{"compound": "cubic scandium trialuminide", "space_group": "#221", "system": "L1₂, (111) plane, [-1-12] shear direction, other stresses zero", "method": "r²SCAN", "distance between the Al-Al neighbours that the load stretches most (at 17.5% shear strain) [Å]": 3.098}
{"compound": "the reaction Ir(CH2CHCH2)3* → Ir(CH2CHCH2)2(CH2CHCH)* + H* on Ir(211) precovered with 7.7 O per nm²", "system": "1.82 nm² cell", "method": "harmonic transition-state theory on optB88-vdW//rev-vdW-DF2", "remark": "the same calculation in rev-vdW-DF2 missed its lab check on clean surfaces' barriers; may be too fast, as any rise to the separated fragments isn't counted", "log10 of the forward rate constant in s⁻¹ (200 °C)": 1.6, "log10 of the forward rate constant in s⁻¹ (300 °C)": 3.3, "log10 of the forward rate constant in s⁻¹ (400 °C)": 4.5, "log10 of the reaction probability per collision from the gas (300 °C, if the layer doesn't block it)": 0.0}
{"compound": "the reaction AlCl3* → AlCl2* + Cl* on Al/Ni-terminated NiAl(110) precovered with 1.2 iPr-amd per nm²", "system": "1.64 nm² cell, iPr-amd: N,N'-diisopropylacetamidinate", "method": "harmonic transition-state theory on optB88-vdW//rev-vdW-DF2", "remark": "the same calculation in rev-vdW-DF2 missed its lab check on clean surfaces' barriers; the barrier may be too high, as the path starts above the reactants' lowest state; may be too fast, as any rise to the separated fragments isn't counted", "log10 of the forward rate constant in s⁻¹ (200 °C)": 8.3, "log10 of the forward rate constant in s⁻¹ (300 °C)": 9.1, "log10 of the forward rate constant in s⁻¹ (400 °C)": 9.6, "log10 of the reaction probability per collision from the gas (300 °C, if the layer doesn't block it)": 0.0}
{"compound": "beta-gallia", "system": "lithium-nitrogen pair (Li(Ga)–N(O)), charge +3, at a 4-fold site of Ga and a 3-fold site of O, C1 symmetry, local vibrational mode: the highest of 3, mainly a stretch of O-N", "method": "PBEsol at r2SCAN's lattice", "remark": "its lab check passed, but had no case like this", "harmonic wavenumber [cm-1]": 1397}
{"compound": "reconstructed clean m-HfO2(001) surface, subsequently with O exchanged for 2 Cl (2.8 per nm²)", "system": "recoil ejection of HfCl from the surface, 12.06 eV recoil of HfCl as a whole along the outward surface normal, 3 Hf-O and 1 Hf-Cl bonds to the surface, Hf 2.27 Å below the highest atom, 1.06 nm² cell, 0 K, single trajectory, departing fragment = kicked atoms plus any ligands still attached, minus any atoms that broke away", "method": "r2SCAN molecular dynamics", "remark": "may be off, as the trajectory didn't conserve energy well", "kinetic energy of the departing fragment along the normal (at 16.26 fs) [eV]": 10.40, "kinetic energy of the departing fragment along the normal (at 33.76 fs) [eV]": 7.16, "kinetic energy of the departing fragment along the normal (at 57.76 fs) [eV]": 3.73, "kinetic energy of the departing fragment along the normal (at 88.69 fs) [eV]": 1.62, "kinetic energy of the departing fragment along the normal (at 136.01 fs) [eV]": 1.62, "kinetic energy of the departing fragment along the normal (at 178.01 fs) [eV]": 1.08}
{"compound": "amorphous In-Ga-Zn oxide (In:Ga:Zn = 5:1:6)", "system": "O atom (neighbours Zn at 1.96 Å (which has 4 O), Zn at 2.13 Å (4 O), In at 2.17 Å (5 O), In at 2.30 Å (4 O); 2.91 Å from the defect) at an O vacancy with one H 2.4 Å away (charge 0; as H on metal; the missing O was bonded to 2 In and 2 Zn; the metals nearest to the vacant site are In at 1.8 Å, In at 2.0 Å, In at 2.5 Å, Zn at 2.5 Å and Zn at 2.8 Å)", "method": "LAK on r2SCAN geometries", "remark": "a learned potential made the glass; it may ionize in a larger cell; this form is never the stable one in HSE06", "net s spin on the atom (in its PAW sphere) [electrons]": 0.007, "net p spin on the atom (in its PAW sphere) [electrons]": 0.051}
{"compound": "C dangling bond (backed by three C, a C on a Si site of the top layer) with added NH2 near the interface of SiO2 on the polar faces of 4H-SiC (model 4)", "system": "depth 1.1 Å in the 4H-SiC, SiO2 on Si-face (0001), interface 1", "method": "r²SCAN", "remark": "one site in one model; the site was built around H, so may be tight; a lower structure may be missing; its depth differs with its charge; not checked against measurements", "passivation reaction energy (negative if exothermic) exchanging atoms with N2 molecules and H2 molecules (Fermi level at mid-gap of 4H-SiC) [eV]": -1.74, "passivation reaction energy (negative if exothermic) from NH3, releasing 1/2 H2 (Fermi level at mid-gap of 4H-SiC) [eV]": -0.75}
{"compound": "P_Zr substitutional defect in amorphous Zr41Si11N48", "system": "averaged over sites", "method": "RPBE on r2SCAN geometries", "remark": "not checked against measurements; a learned potential made the glass", "substitution energy (against bulk P and bulk Zr) [eV]": 3.39}
{"compound": "α-AlF3(11-20)", "system": "reaction Al(PMe3)* + PMe3(g) → Al(PMe3)2* at a top Al atom (originally bonded to 5 F), 1.39 nm² cell", "method": "RPBE//r2SCAN+rVV10", "remark": "not checked against measurements; a state may be metastable", "reaction energy of the ligand's uptake [eV]": 1.76}
{"compound": "alpha-aluminium oxide", "space_group": "#167", "system": "magnesium-nitrogen pair (Mg(Al)–N(O)), charge -1, spin 1/2, about C1 symmetry, nucleus: O with 4 Al at 1.85 to 1.97 Å, 2.66 Å from the atom with the most spin", "method": "HSE", "principal ¹⁷O hyperfine value (smallest in size) [MHz]": -7.27, "principal ¹⁷O hyperfine value (middle in size) [MHz]": -7.28, "principal ¹⁷O hyperfine value (largest in size) [MHz]": -21.2, "core-polarization part of the isotropic ¹⁷O hyperfine coupling [MHz]": 3.42}
{"compound": "diamond cubic elemental silicon", "system": "substitutional sodium impurity", "method": "HSE", "remark": "a charge may not be stable", "transition level above valence band (+2/+1) [eV]": 0.17, "transition level below conduction band (+2/+1) [eV]": 0.97}
{"compound": "the gas-phase abstraction Zr(N(CH3)2)4 + CH3 → Zr(CH3NCH2)(N(CH3)2)3 + CH4", "method": "ωB97X-D3(BJ)", "activation entropy at 298 K and 1 bar (from separated reactants, doublet path) [J/(mol K)]": -125.9, "zero-point contribution to the activation enthalpy (from separated reactants, doublet path) [kJ/mol]": -2.2}
{"compound": "gallium zinc oxide (amorphous, 1 Ga per 5 Zn)", "system": "Ga atom (bonded to 4 O; to 5 O without the defect; 2.42 Å from the defect) at an O vacancy (charge 0; the missing O was bonded to 1 Ga and 2 Zn; nearest metals Zn at 1.6 Å, Zn at 1.6 Å, Ga at 2.4 Å, Zn at 2.7 Å and Zn at 2.8 Å)", "method": "r²SCAN", "remark": "such values missed their lab check; a learned potential made the glass", "quadrupole coupling C_Q of ⁷¹Ga [MHz]": 21.3, "field-gradient asymmetry η": 0.24}
{"compound": "gaseous AsMe2(OtBu)", "system": "name: (tert-butoxy)dimethylarsine", "method": "r2SCAN-D4//ωB97X-D3(BJ)", "remark": "not checked against measurements; the ion is at best metastable", "adiabatic electron affinity [eV]": -0.42, "anion vertical detachment energy [eV]": 1.13}
{"compound": "CH3CH2CH2CH2 adsorbed on Al/Cu-terminated θ-CuAl2(101)", "method": "rev-vdW-DF2", "shortest bond from adsorbate C to surface Al [Å]": 2.02, "longest C-C bond length within the adsorbate [Å]": 1.53}
{"compound": "Co on Zr's site in free-standing monolayer 1T-ZrSe2", "method": "HSE", "remark": "such sites, shapes and spins missed their lab check", "net spin moment (charge -2) [μB]": 3, "distance from the Co atom to its nearest neighbour, Se (charge -2) [Å]": 2.69, "Bader charge of the Co atom (charge -2) [e]": 0.95}